| compound | symmetry | system | method | distance between H and its nearest neighbor Sn in the +1 charge state [Å] | H off-site displacement, q = +1 [Å] |
|---|---|---|---|---|---|
| SnZn$_{2}$O$_{4}$ | P4$_{1}$22 | H incorporated on the O sublattice, occupying Wyckoff position 8d, a site with 3 Zn and 1 Sn contacts averaging 2.04 Å | r²SCAN | 1.92 | 0.27 |